Computed values

PET-MAD-S 1.6 (machine-learned potential) predicts that the (101) face of RaAgPoF in P4/nmm, #129 (film thickness 8.4 Å) has a surface energy of 0.50 J/m².
MACE-MPA-0 (machine-learned potential) predicts that Ti6InSb2 in P-62m, #189 has a formation energy of -0.26 eV per atom.
DFT-LDA predicts that the (110) face of InGaBi2 in I-42d, #122 (film thickness 6.9 Å) has an electron affinity of 4.29 eV.
r²SCAN predicts that Sr2Sb2O2Se3 in C2/m, #12 has an electron effective mass of 0.31 electron masses.